Computed values

compound; system; method; remark; result
amorphous InGaZnO₄ cooled from the melt at 270 K/ps; "Zn atom (neighbours O at 1.87, 2.10, 2.21 and 2.30 Å; H at 1.67 Å; nearest metal Zn at 2.62 Å; 1.67 Å from the defect) at interstitial H (charge -1; as H on metal; nearest metals Zn at 1.7 Å, Zn at 1.7 Å, Zn at 2.4 Å, Zn at 2.5 Å and Zn at 3.0 Å)"; r2SCAN ΔSCF; "not checked against measurements; a learned potential made the glass; usually not the lowest form at this charge; without the cell's charged background, about 0.2 eV higher per unit of positive charge"; core-level Zn 2p binding-energy shift (relative to its element's mean in the defect-free film) -0.17 eV
CH₃C(CH₃)N* → CH₃C(CH₂)N* + H* on the Si-terminated NiSi₂(111) surface; -; harmonic transition-state theory on RPBE//rev-vdW-DF2; -; "log10 of the forward rate constant in s⁻¹ (200 °C) -2.0; log10 of the forward rate constant in s⁻¹ (300 °C) 0.4; log10 of the forward rate constant in s⁻¹ (400 °C) 2.1; log10 of the backward rate constant in s⁻¹ (300 °C, per site at unit coverages) 4.6"
pair of neutral B and As atoms in vacuum; best candidate found for the electronic ground state; scalar-relativistic r2SCAN; -; "highest occupied orbital energy (0.1 Å apart) -2.54 eV; highest occupied orbital energy (0.125 Å apart) -2.59 eV; highest occupied orbital energy (0.15 Å apart) -3.08 eV; highest occupied orbital energy (0.2 Å apart) -3.40 eV; highest occupied orbital energy (0.25 Å apart) -3.34 eV; highest occupied orbital energy (0.3 Å apart) -3.29 eV"
β-Si3N4(0001) with 6.0 NH2 and 6.0 NH per nm²; "reaction N-MoCl4* + NH3 + NH3 → N-MoCl3(NH2)* + NH3·HCl (co-reactant's ligand exchange; following N-H* + MoCl5 → N-MoCl4* + HCl; the grafted Mo is bonded to one N of the surface; one surface proton has also moved), 1.50 nm² cell"; transition-state theory on r2SCAN+rVV10; "this method missed its lab check on barriers; the products lie above the transition state; the saddle may be that of another motion"; "log10 of the rate constant of crossing the barrier in s⁻¹ (from the adsorbed state, 100 °C) -1.2; log10 of the rate constant of crossing the barrier in s⁻¹ (from the adsorbed state, 200 °C) 1.5; log10 of the rate constant of crossing the barrier in s⁻¹ (from the adsorbed state, 300 °C) 3.2; log10 of the rate constant of crossing the barrier in s⁻¹ (from the adsorbed state, 400 °C) 4.5"